an extra Re atom in amorphous W36Si14N50, relaxed from the largest voids, mean over sites | DFT (r2SCAN) (remark: a learned potential made the glass) | net Bader charge on Re in the relaxed resting position 0.65 e | Bader volume of Re at its equilibrium site 16.5 Å^3 | magnetic moment on Re at its relaxed site 0 Bohr magnetons | shortest Re–X distance (X = any atom), relaxed geometry 2.00 Å
Si1 Ti1 in Pnma, one extra Re atom, on a Si site, having kicked out the Si atom | DFT (r2SCAN) | Re Bader charge -1.19 e | μ(Re) 0 Bohr magnetons | relaxation volume 24.5 Å^3 | shortest rhenium-silicon distance 2.31 Å | shortest rhenium-titanium distance 2.48 Å